Computed values

r²SCAN-D4/SMD//B3LYP-D4 predicts that F⁻ attack on a Ge(OH)3-SiH3 cluster representing SiGe with Ge–Si bond rupture in aqueous medium (3 further explicit waters, etchant at 1 mol/L, associative path) (remark: this method missed its lab check) has a Gibbs energy of the reactant complex relative to the separated reactants (25 °C) of 14.2 kJ/mol, a Gibbs energy of the first transition state relative to the separated reactants (Ge-F forms, 25 °C) of 32.5 kJ/mol, a Gibbs energy of the first intermediate relative to the separated reactants (adduct, 25 °C) of 24.4 kJ/mol, a Gibbs energy of the second transition state relative to the separated reactants (Ge-Si breaks, 25 °C) of 134.5 kJ/mol, a Gibbs energy of the second intermediate relative to the separated reactants (with the bond broken and a new group on the center, 25 °C) of 121.1 kJ/mol and a Gibbs energy of the third transition state relative to the separated reactants (H transfer, 25 °C) of 118.9 kJ/mol.
r²SCAN-D4/SMD//B3LYP-D4 gives the aqueous cleavage of the Si-Ge bond of SiF3-GeH3 (a cluster model of SiGe) by OH⁻ (3 further explicit waters, etchant at 1 mol/L, associative path) (remark: this method missed its lab check) a Gibbs energy of the reactant complex relative to the separated reactants (25 °C) of 29.9 kJ/mol, a Gibbs energy of the first intermediate relative to the separated reactants (adduct, 25 °C) of 5.7 kJ/mol, a Gibbs energy of the second intermediate relative to the separated reactants (adduct, 25 °C) of -66.3 kJ/mol, a Gibbs energy of the third transition state relative to the separated reactants (Si-Ge breaks, 25 °C) of -19.5 kJ/mol, a Gibbs energy of the third intermediate relative to the separated reactants (with the bond broken and a new group on the center, 25 °C) of -42.5 kJ/mol and a Gibbs energy of the fourth intermediate relative to the separated reactants (with the bond broken and a new group on the center, 25 °C) of -45.8 kJ/mol.
LC-ωPBE-D3(BJ)/SMD//B3LYP-D4 predicts that the Si–O bond-breaking step in the wet etching of SiO2 (modeled by the Si(OSiH3)3-OH cluster) by aqueous HF with H3PO4 (3 further explicit waters, etchant at 1 mol/L, its parts already together, associative path) (remark: this method missed its lab check) has a Gibbs energy of the reactant complex relative to the separated reactants (25 °C) of 16.4 kJ/mol, a Gibbs energy of the first transition state relative to the separated reactants (Si-F forms and H transfer, 25 °C) of 55.6 kJ/mol, a Gibbs energy of the first intermediate relative to the separated reactants (adduct, 25 °C) of 48.8 kJ/mol, a Gibbs energy of the second intermediate relative to the separated reactants (adduct, 25 °C) of 42.0 kJ/mol, a Gibbs energy of the third intermediate relative to the separated reactants (adduct, 25 °C) of 36.6 kJ/mol and a Gibbs energy of the fourth transition state relative to the separated reactants (Si-O breaks, 25 °C) of 42.1 kJ/mol.
PBE0-D3(BJ)/SMD//B3LYP-D4 predicts that the aqueous cleavage of the Nb-N bond of NbO(OH)2-NHNbO(OH)2 (a cluster model of the oxidised surface of a nitride of Nb) by HCl (3 further explicit waters, etchant at 1 mol/L, its parts already together, a path on which the metal first binds the new group) (remark: this method missed its lab check; includes the metal's uptake of water; the metal may hold too few waters; forms with a further bridge, which can be much lower, were left out) has a Gibbs energy of the reactant complex relative to the separated reactants (25 °C) of -63.0 kJ/mol, a Gibbs energy of the first transition state relative to the separated reactants (Nb-Cl forms, 25 °C) of -39.6 kJ/mol, a Gibbs energy of the intermediate relative to the separated reactants (with the bond whole and a new group other than water on the metal, 25 °C) of -68.1 kJ/mol and a Gibbs energy of the product complex relative to the separated reactants (25 °C) of -110.6 kJ/mol.
r²SCAN-D4/SMD//B3LYP-D4 gives the neutral hydrolysis of the Si–O bond of the borosilicate glass model cluster Si(OH)3–OB(OH)2 in water (3 further explicit waters, in pure water, associative path) (remark: this method missed its lab check) a Gibbs energy of the reactant complex relative to the separated reactants (25 °C) of 4.1 kJ/mol, a Gibbs energy of the first intermediate relative to the separated reactants (adduct, 25 °C) of 43.3 kJ/mol, a Gibbs energy of the second transition state relative to the separated reactants (2 H transfers, 25 °C) of 60.7 kJ/mol, a Gibbs energy of the second intermediate relative to the separated reactants (adduct, 25 °C) of 64.6 kJ/mol and a Gibbs energy of the product complex relative to the separated reactants (25 °C) of 5.4 kJ/mol.
r²SCAN-D4/SMD//B3LYP-D4 predicts that the aqueous cleavage of the Si-O bond of Si(OSiH3)3-OH (a cluster model of SiO2) by NH3 (3 further explicit waters, etchant at 1 mol/L, associative path) (remark: this method missed its lab check) has a Gibbs energy of the reactant complex relative to the separated reactants (25 °C) of 4.2 kJ/mol, a Gibbs energy of the first transition state relative to the separated reactants (Si-N forms, 25 °C) of 54.5 kJ/mol, a Gibbs energy of the first intermediate relative to the separated reactants (adduct, 25 °C) of 43.5 kJ/mol, a Gibbs energy of the second transition state relative to the separated reactants (Si-O forms, 25 °C) of 81.0 kJ/mol, a Gibbs energy of the second intermediate relative to the separated reactants (adduct, 25 °C) of 74.3 kJ/mol and a Gibbs energy of the third transition state relative to the separated reactants (3 H transfers, 25 °C) of 86.3 kJ/mol.
ωB97M-V/C-PCM//B3LYP-D4 gives Ge-Sn bond oxidation in an aqueous medium with HO2⁻ as the oxidant (GeSn represented by a GeF3-SnH3 cluster) (3 further explicit waters, etchant at 1 mol/L) (remark: this method missed its lab check) a Gibbs energy of the reactant complex relative to the separated reactants (25 °C) of 76.9 kJ/mol and a Gibbs energy of the product complex relative to the separated reactants (25 °C) of -437.5 kJ/mol.
ωB97M-V/C-PCM//B3LYP-D4 gives the aqueous cleavage of the Si-N bond of Si(NH2)2(OH)-NHSiH3 (a cluster model of silicon nitride) by NH2OH (by its O) (3 further explicit waters, etchant at 1 mol/L, associative path) (remark: this method missed its lab check) a Gibbs energy of the reactant complex relative to the separated reactants (25 °C) of 27.0 kJ/mol, a Gibbs energy of the first transition state relative to the separated reactants (Si-O forms, 25 °C) of 80.1 kJ/mol, a Gibbs energy of the first intermediate relative to the separated reactants (adduct, 25 °C) of 37.6 kJ/mol, a Gibbs energy of the second intermediate relative to the separated reactants (adduct, 25 °C) of 8.2 kJ/mol, a Gibbs energy of the third transition state relative to the separated reactants (2 H transfers, 25 °C) of 72.2 kJ/mol and a Gibbs energy of the third intermediate relative to the separated reactants (adduct, 25 °C) of 45.2 kJ/mol.
LC-ωPBE-D3(BJ)/SMD//B3LYP-D4 gives the aqueous cleavage of the Zr-N bond of Zr(OH)3-NHZr(OH)3 (a cluster model of the oxidised surface of a nitride of Zr) by OH⁻ (3 further explicit waters, etchant at 1 mol/L, hydrolysis) (remark: this method missed its lab check; includes the metal's uptake of water; the metal may hold too few waters; forms with a further bridge, which can be much lower, were left out) a Gibbs energy of the reactant complex relative to the separated reactants (25 °C) of -151.9 kJ/mol and a Gibbs energy of the product complex relative to the separated reactants (25 °C) of -183.0 kJ/mol.
ωB97M-V/SMD//B3LYP-D4 gives the wet-etch step in which aqueous H2O2 breaks the Ta-O bond of the Ta2O5 cluster model TaO(OH)2-OTaO(OH)2 while keeping its own O-O bond (3 further explicit waters, etchant at 1 mol/L, a path on which the metal first binds the new group) (remark: this method missed its lab check; includes the metal's uptake of water; the metal may hold too few waters; forms with a further bridge, which can be much lower, were left out) a Gibbs energy of the reactant complex relative to the separated reactants (25 °C) of -68.1 kJ/mol, a Gibbs energy of the first transition state relative to the separated reactants (Ta-O forms, 25 °C) of -51.2 kJ/mol, a Gibbs energy of the first intermediate relative to the separated reactants (with the bond whole and a new group other than water on the metal, 25 °C) of -54.4 kJ/mol, a Gibbs energy of the second intermediate relative to the separated reactants (with the bond whole and a new group other than water on the metal, 25 °C) of -75.4 kJ/mol, a Gibbs energy of the third transition state relative to the separated reactants (Ta-O forms and H transfer, 25 °C) of -53.0 kJ/mol and a Gibbs energy of the third intermediate relative to the separated reactants (with the bond whole and a new group other than water on the metal, 25 °C) of -105.4 kJ/mol.
PBE0-D3(BJ)/SMD//B3LYP-D4 gives the aqueous cleavage of the Si-H bond of Si(OSiH3)3-H (a cluster model of silicon's native oxide) by water (helped by H3PO4) (3 further explicit waters, etchant at 1 mol/L, associative path) (remark: this method missed its lab check) a Gibbs energy of the reactant complex relative to the separated reactants (25 °C) of 34.2 kJ/mol, a Gibbs energy of the intermediate relative to the separated reactants (adduct, 25 °C) of 80.6 kJ/mol, a Gibbs energy of the second transition state relative to the separated reactants (Si-H breaks and 2 H transfers, 25 °C) of 103.7 kJ/mol and a Gibbs energy of the product complex relative to the separated reactants (25 °C) of -53.9 kJ/mol.
r²SCAN-D4/SMD//B3LYP-D4 gives the OH⁻-induced splitting of the Si–N bond of the water-solvated silicon nitride cluster Si(OH)3-NHSiH3 (3 further explicit waters, etchant at 1 mol/L, associative path) (remark: this method missed its lab check) a Gibbs energy of the reactant complex relative to the separated reactants (25 °C) of -16.8 kJ/mol, a Gibbs energy of the first transition state relative to the separated reactants (Si-O forms, 25 °C) of 33.4 kJ/mol, a Gibbs energy of the first intermediate relative to the separated reactants (adduct, 25 °C) of 11.7 kJ/mol, a Gibbs energy of the second transition state relative to the separated reactants (H transfer, 25 °C) of 35.6 kJ/mol, a Gibbs energy of the second intermediate relative to the separated reactants (adduct, 25 °C) of 27.7 kJ/mol and a Gibbs energy of the third transition state relative to the separated reactants (Si-N breaks, 25 °C) of 25.6 kJ/mol.
r²SCAN-D4/SMD//B3LYP-D4 gives Si–N bond cleavage by HF together with H3O⁺ in the silicon nitride cluster model Si(NHSiH3)(NH2)2-NHSiH3 in aqueous solution (3 further explicit waters, etchant at 1 mol/L, its parts already together, associative path) (remark: this method missed its lab check) a Gibbs energy of the reactant complex relative to the separated reactants (25 °C) of -30.6 kJ/mol, a Gibbs energy of the first transition state relative to the separated reactants (Si-F forms, 25 °C) of -15.2 kJ/mol, a Gibbs energy of the first intermediate relative to the separated reactants (adduct, 25 °C) of -104.4 kJ/mol, a Gibbs energy of the second transition state relative to the separated reactants (Si-O forms, 25 °C) of -54.9 kJ/mol, a Gibbs energy of the second intermediate relative to the separated reactants (adduct, 25 °C) of -85.5 kJ/mol and a Gibbs energy of the third intermediate relative to the separated reactants (adduct, 25 °C) of -66.3 kJ/mol.
PBE0-D3(BJ)/SMD//B3LYP-D4 gives Ge-H scission by F⁻(aq) (SiGe model cluster: Ge(SiH3)F2-H) (3 further explicit waters, etchant at 1 mol/L, associative path) (remark: this method missed its lab check) a Gibbs energy of the reactant complex relative to the separated reactants (25 °C) of 38.1 kJ/mol, a Gibbs energy of the intermediate relative to the separated reactants (adduct, 25 °C) of 11.5 kJ/mol, a Gibbs energy of the second transition state relative to the separated reactants (Ge-O forms, Ge-H breaks and 3 H transfers, 25 °C) of 131.2 kJ/mol and a Gibbs energy of the product complex relative to the separated reactants (25 °C) of -16.3 kJ/mol.
r²SCAN-D4/SMD//B3LYP-D4 gives the hydrolysis of the Ge–F bond in [GeF4–F]⁻ by H2O in aqueous solution (3 further explicit waters, in pure water, associative path) (remark: this method missed its lab check) a Gibbs energy of the reactant complex relative to the separated reactants (25 °C) of 17.2 kJ/mol, a Gibbs energy of the first transition state relative to the separated reactants (Ge-O forms, 25 °C) of 25.5 kJ/mol, a Gibbs energy of the first intermediate relative to the separated reactants (adduct, 25 °C) of -35.2 kJ/mol, a Gibbs energy of the second intermediate relative to the separated reactants (adduct, 25 °C) of -21.8 kJ/mol, a Gibbs energy of the third transition state relative to the separated reactants (Ge-F breaks and H transfer, 25 °C) of 25.8 kJ/mol and a Gibbs energy of the product complex relative to the separated reactants (25 °C) of -12.5 kJ/mol.
ωB97M-V/C-PCM//B3LYP-D4 predicts that HF attack on a Ti(OH)3-OTi(OH)3 cluster representing TiO2 with Ti–O bond rupture in aqueous medium (3 further explicit waters, etchant at 1 mol/L, a path on which the metal first binds the new group) (remark: this method missed its lab check; includes the metal's uptake of water; the metal may hold too few waters; forms with a further bridge, which can be much lower, were left out) has a Gibbs energy of the reactant complex relative to the separated reactants (25 °C) of 30.6 kJ/mol, a Gibbs energy of the first intermediate relative to the separated reactants (with the bond whole and a new group other than water on the metal, 25 °C) of -26.7 kJ/mol, a Gibbs energy of the second transition state relative to the separated reactants (3 H transfers, 25 °C) of 32.7 kJ/mol, a Gibbs energy of the second intermediate relative to the separated reactants (with the bond whole and a new group other than water on the metal, 25 °C) of 10.4 kJ/mol, a Gibbs energy of the third transition state relative to the separated reactants (Ti-O breaks, 25 °C) of 16.3 kJ/mol and a Gibbs energy of the product complex relative to the separated reactants (25 °C) of 6.4 kJ/mol.
PBE0-D3(BJ)/SMD//B3LYP-D4 gives the aqueous cleavage of the Ga-N bond of Ga(OH)2(H2O)-NHGa(OH)2(H2O) (a cluster model of GaN) by NH2OH (by its O) (3 further explicit waters, etchant at 1 mol/L, a path on which the metal first binds the new group) (remark: this method missed its lab check; includes the metal's uptake of water; the metal may hold too few waters; forms with a further bridge, which can be much lower, were left out) a Gibbs energy of the reactant complex relative to the separated reactants (25 °C) of -23.6 kJ/mol, a Gibbs energy of the first transition state relative to the separated reactants (Ga-O forms, 25 °C) of 23.9 kJ/mol, a Gibbs energy of the intermediate relative to the separated reactants (with the bond whole and a new group other than water on the metal, 25 °C) of -9.6 kJ/mol, a Gibbs energy of the second transition state relative to the separated reactants (Ga-N breaks, 25 °C) of 43.1 kJ/mol and a Gibbs energy of the product complex relative to the separated reactants (25 °C) of -33.0 kJ/mol.
r²SCAN-D4/SMD//B3LYP-D4 predicts that the reaction in which aqueous H2O2 retains its O–O bond while splitting the Ti–N bond of a Ti(OH)3-NH2 cluster mimicking an oxidized titanium nitride surface (3 further explicit waters, etchant at 1 mol/L, a path on which the metal first binds the new group) (remark: this method missed its lab check; includes the metal's uptake of water; the metal may hold too few waters) has a Gibbs energy of the reactant complex relative to the separated reactants (25 °C) of -15.1 kJ/mol, a Gibbs energy of the first transition state relative to the separated reactants (Ti-O forms, 25 °C) of -6.2 kJ/mol, a Gibbs energy of the first intermediate relative to the separated reactants (with the bond whole and a new group other than water on the metal, 25 °C) of -15.1 kJ/mol, a Gibbs energy of the second transition state relative to the separated reactants (H transfer, 25 °C) of 14.0 kJ/mol, a Gibbs energy of the second intermediate relative to the separated reactants (with the bond whole and a new group other than water on the metal, 25 °C) of -27.2 kJ/mol and a Gibbs energy of the third transition state relative to the separated reactants (Ti-O forms and H transfer, 25 °C) of -43.3 kJ/mol.
ωB97M-V/C-PCM//B3LYP-D4 predicts that the aqueous cleavage of the Si-O bond of Si(C3H7)(OH)2-OSiH3 (a cluster model of a low-k film or a silane's monolayer) by OH⁻ (3 further explicit waters, etchant at 1 mol/L, associative path) (remark: this method missed its lab check) has a Gibbs energy of the reactant complex relative to the separated reactants (25 °C) of -9.8 kJ/mol, a Gibbs energy of the first transition state relative to the separated reactants (Si-O forms, 25 °C) of 43.3 kJ/mol, a Gibbs energy of the intermediate relative to the separated reactants (adduct, 25 °C) of 26.8 kJ/mol, a Gibbs energy of the second transition state relative to the separated reactants (Si-O breaks, 25 °C) of 36.4 kJ/mol and a Gibbs energy of the product complex relative to the separated reactants (25 °C) of -15.4 kJ/mol.
r²SCAN-D4/SMD//B3LYP-D4 predicts that the aqueous cleavage of the Ge-Ge bond of GeH(SiH3)2-GeH3 (a cluster model of SiGe) by water (3 further explicit waters, in pure water, direct path with no adduct) (remark: this method missed its lab check) has a Gibbs energy of the reactant complex relative to the separated reactants (25 °C) of 20.0 kJ/mol, a Gibbs energy of the first transition state relative to the separated reactants (Ge-O forms and Ge-Ge breaks, 25 °C) of 181.8 kJ/mol, a Gibbs energy of the intermediate relative to the separated reactants (with the bond broken and a new group on the center, 25 °C) of 170.5 kJ/mol and a Gibbs energy of the product complex relative to the separated reactants (25 °C) of 51.1 kJ/mol.
PBE0-D3(BJ)/SMD//B3LYP-D4 predicts that the aqueous cleavage of the Si-O bond of Si(OSiH3)2(OH)-OSiH3 (a cluster model of SiO2) by HF2⁻ (3 further explicit waters, etchant at 1 mol/L, associative path) (remark: this method missed its lab check) has a Gibbs energy of the reactant complex relative to the separated reactants (25 °C) of 19.9 kJ/mol, a Gibbs energy of the first transition state relative to the separated reactants (Si-F forms and 2 H transfers, 25 °C) of 53.0 kJ/mol, a Gibbs energy of the first intermediate relative to the separated reactants (adduct, 25 °C) of 39.5 kJ/mol, a Gibbs energy of the second transition state relative to the separated reactants (H transfer, 25 °C) of 48.2 kJ/mol, a Gibbs energy of the second intermediate relative to the separated reactants (adduct, 25 °C) of 44.9 kJ/mol and a Gibbs energy of the third transition state relative to the separated reactants (Si-O breaks, 25 °C) of 52.9 kJ/mol.
LC-ωPBE-D3(BJ)/SMD//B3LYP-D4 gives the aqueous cleavage of the Si-N bond of SiCl(OH)2-NHSiH3 (a cluster model of nitride with leftover Cl) by HF (3 further explicit waters, etchant at 1 mol/L, associative path) (remark: this method missed its lab check) a Gibbs energy of the reactant complex relative to the separated reactants (25 °C) of 19.0 kJ/mol, a Gibbs energy of the first transition state relative to the separated reactants (Si-F forms and 2 H transfers, 25 °C) of 44.0 kJ/mol, a Gibbs energy of the first intermediate relative to the separated reactants (adduct, 25 °C) of 20.7 kJ/mol, a Gibbs energy of the second intermediate relative to the separated reactants (adduct, 25 °C) of -12.0 kJ/mol, a Gibbs energy of the third transition state relative to the separated reactants (Si-N breaks, 25 °C) of 6.5 kJ/mol and a Gibbs energy of the product complex relative to the separated reactants (25 °C) of -43.1 kJ/mol.
LC-ωPBE-D3(BJ)/SMD//B3LYP-D4 predicts that F⁻ attack on a Si(GeH3)(OH)2-GeH3 cluster representing SiGe with Si–Ge bond rupture in aqueous medium (3 further explicit waters, etchant at 1 mol/L, associative path) (remark: this method missed its lab check) has a Gibbs energy of the reactant complex relative to the separated reactants (25 °C) of 22.8 kJ/mol, a Gibbs energy of the first transition state relative to the separated reactants (Si-F forms, 25 °C) of 49.9 kJ/mol, a Gibbs energy of the first intermediate relative to the separated reactants (adduct, 25 °C) of 33.9 kJ/mol, a Gibbs energy of the second transition state relative to the separated reactants (Si-Ge breaks, 25 °C) of 47.7 kJ/mol, a Gibbs energy of the second intermediate relative to the separated reactants (with the bond broken and a new group on the center, 25 °C) of 32.3 kJ/mol and a Gibbs energy of the third transition state relative to the separated reactants (H transfer, 25 °C) of 34.3 kJ/mol.
PBE0-D3(BJ)/SMD//B3LYP-D4 predicts that the aqueous cleavage of the B-O bond of B(OH)2-OB(OH)2 (a cluster model of B2O3) by H3PO4 (3 further explicit waters, etchant at 1 mol/L, associative path) (remark: this method missed its lab check) has a Gibbs energy of the reactant complex relative to the separated reactants (25 °C) of 22.7 kJ/mol, a Gibbs energy of the first transition state relative to the separated reactants (B-O forms, 25 °C) of 42.5 kJ/mol, a Gibbs energy of the first intermediate relative to the separated reactants (adduct, 25 °C) of 36.3 kJ/mol, a Gibbs energy of the second intermediate relative to the separated reactants (adduct, 25 °C) of 43.3 kJ/mol, a Gibbs energy of the third transition state relative to the separated reactants (B-O breaks, 25 °C) of 45.9 kJ/mol and a Gibbs energy of the product complex relative to the separated reactants (25 °C) of 13.0 kJ/mol.
PBE0-D3(BJ)/SMD//B3LYP-D4 predicts that the acid-hydrolytic rupture of the Si–N linkage of Si(OH)3-NH2 (a molecular model of silicon nitride) by H3O⁺ in aqueous media (1 further explicit water, etchant at 1 mol/L, associative path) (remark: this method missed its lab check; with so few waters the separated reactants lie too high, so the etchant seems too reactive) has a Gibbs energy of the reactant complex relative to the separated reactants (25 °C) of -31.9 kJ/mol, a Gibbs energy of the first transition state relative to the separated reactants (Si-O forms, 25 °C) of -18.1 kJ/mol, a Gibbs energy of the intermediate relative to the separated reactants (adduct, 25 °C) of -27.5 kJ/mol, a Gibbs energy of the second transition state relative to the separated reactants (Si-N breaks and H transfer, 25 °C) of 9.3 kJ/mol and a Gibbs energy of the product complex relative to the separated reactants (25 °C) of -91.6 kJ/mol.
ωB97M-V/C-PCM//B3LYP-D4 gives the aqueous cleavage of the Ti-O bond of Ti(OH)3-OTi(OH)3 (a cluster model of TiO2) by HO2⁻ (keeping its O-O bond) (3 further explicit waters, etchant at 1 mol/L, a path on which the metal first binds the new group) (remark: this method missed its lab check; includes the metal's uptake of water; the metal may hold too few waters; forms with a further bridge, which can be much lower, were left out) a Gibbs energy of the reactant complex relative to the separated reactants (25 °C) of -56.7 kJ/mol, a Gibbs energy of the first transition state relative to the separated reactants (Ti-O forms, 25 °C) of -33.6 kJ/mol, a Gibbs energy of the first intermediate relative to the separated reactants (with the bond whole and a new group other than water on the metal, 25 °C) of -40.7 kJ/mol, a Gibbs energy of the second transition state relative to the separated reactants (H transfer, 25 °C) of -39.9 kJ/mol, a Gibbs energy of the second intermediate relative to the separated reactants (with the bond whole and a new group other than water on the metal, 25 °C) of -60.6 kJ/mol and a Gibbs energy of the third transition state relative to the separated reactants (Ti-O forms and 2 H transfers, 25 °C) of -56.1 kJ/mol.
PBE0-D3(BJ)/SMD//B3LYP-D4 gives the aqueous oxidation of the Si-H bond of Si(OSiH3)3-H (a cluster model of silicon's native oxide) by H2O2 with HCl (3 further explicit waters, etchant at 1 mol/L, its parts already together, multistep oxidation) (remark: this method missed its lab check) a Gibbs energy of the reactant complex relative to the separated reactants (25 °C) of 37.9 kJ/mol, a Gibbs energy of the intermediate relative to the separated reactants (adduct, 25 °C) of 88.1 kJ/mol, a Gibbs energy of the second transition state relative to the separated reactants (H-O forms, Si-H breaks and O-O breaks, 25 °C) of 111.7 kJ/mol and a Gibbs energy of the product complex relative to the separated reactants (25 °C) of -432.7 kJ/mol.
DLPNO-CCSD(T)/CBS//B3LYP-D4 plus ωB97M-V/SMD solvation gives the aqueous cleavage of the Si-Sb bond of SiH2(OH)-SbH2 (a cluster model of antimony-doped silicon) by HF (3 further explicit waters, etchant at 1 mol/L, associative path) (remark: this method missed its lab check) a Gibbs energy of the reactant complex relative to the separated reactants (25 °C) of 24.7 kJ/mol, a Gibbs energy of the first transition state relative to the separated reactants (Si-F forms and 2 H transfers, 25 °C) of 70.6 kJ/mol, a Gibbs energy of the first intermediate relative to the separated reactants (adduct, 25 °C) of 53.9 kJ/mol, a Gibbs energy of the second intermediate relative to the separated reactants (with the bond broken and a new group on the center, 25 °C) of 32.8 kJ/mol and a Gibbs energy of the product complex relative to the separated reactants (25 °C) of -69.5 kJ/mol.
ωB97M-V/C-PCM//B3LYP-D4 gives silicon nitride Si-N scission by HF2⁻ with NH4⁺ (aqueous, cluster model SiF3-N(SiH3)2) (3 further explicit waters, etchant at 1 mol/L, its parts already together, associative path) (remark: this method missed its lab check) a Gibbs energy of the reactant complex relative to the separated reactants (25 °C) of 34.2 kJ/mol, a Gibbs energy of the first intermediate relative to the separated reactants (adduct, 25 °C) of -15.5 kJ/mol, a Gibbs energy of the second transition state relative to the separated reactants (Si-F forms and H transfer, 25 °C) of 15.1 kJ/mol, a Gibbs energy of the second intermediate relative to the separated reactants (adduct, 25 °C) of 9.6 kJ/mol, a Gibbs energy of the third transition state relative to the separated reactants (2 H transfers, 25 °C) of 12.6 kJ/mol and a Gibbs energy of the third intermediate relative to the separated reactants (adduct, 25 °C) of -58.1 kJ/mol.
r²SCAN-D4/SMD//B3LYP-D4 gives Ge-Si bond oxidation in an aqueous medium with HO2⁻ as the oxidant (SiGe represented by a GeH2(OH)-SiH3 cluster) (3 further explicit waters, etchant at 1 mol/L, multistep oxidation) (remark: this method missed its lab check) a Gibbs energy of the reactant complex relative to the separated reactants (25 °C) of 3.6 kJ/mol, a Gibbs energy of the first transition state relative to the separated reactants (Si-O forms and H transfer, 25 °C) of 20.2 kJ/mol, a Gibbs energy of the intermediate relative to the separated reactants (with the bond whole, 25 °C) of 4.9 kJ/mol, a Gibbs energy of the second transition state relative to the separated reactants (Ge-O forms, Ge-Si breaks and O-O breaks, 25 °C) of 4.8 kJ/mol and a Gibbs energy of the product complex relative to the separated reactants (25 °C) of -451.2 kJ/mol.
PBE0-D3(BJ)/SMD//B3LYP-D4 predicts that the aqueous cleavage of the Al-O bond of AlF2(H2O)-OAl(OH)2(H2O) (a cluster model of Al2O3) by F⁻ (3 further explicit waters, etchant at 1 mol/L, a path on which the metal first binds the new group) (remark: this method missed its lab check; includes the metal's uptake of water; the metal may hold too few waters; forms with a further bridge, which can be much lower, were left out) has a Gibbs energy of the reactant complex relative to the separated reactants (25 °C) of -20.8 kJ/mol, a Gibbs energy of the first transition state relative to the separated reactants (Al-F forms and H transfer, 25 °C) of 13.5 kJ/mol, a Gibbs energy of the intermediate relative to the separated reactants (with the bond whole and a new group other than water on the metal, 25 °C) of -44.1 kJ/mol, a Gibbs energy of the second transition state relative to the separated reactants (Al-O breaks, 25 °C) of -10.9 kJ/mol and a Gibbs energy of the product complex relative to the separated reactants (25 °C) of -29.7 kJ/mol.
ωB97M-V/SMD//B3LYP-D4 predicts that the aqueous cleavage of the Si-C bond of Si(OH)3-C≡CH (a cluster model of a low-k film, as made or after a plasma) by OH⁻ (3 further explicit waters, etchant at 1 mol/L, associative path) (remark: this method missed its lab check) has a Gibbs energy of the reactant complex relative to the separated reactants (25 °C) of -21.1 kJ/mol, a Gibbs energy of the first transition state relative to the separated reactants (Si-O forms and H transfer, 25 °C) of 34.1 kJ/mol, a Gibbs energy of the intermediate relative to the separated reactants (adduct, 25 °C) of -4.1 kJ/mol, a Gibbs energy of the second transition state relative to the separated reactants (Si-C breaks and H transfer, 25 °C) of 14.7 kJ/mol and a Gibbs energy of the product complex relative to the separated reactants (25 °C) of -69.7 kJ/mol.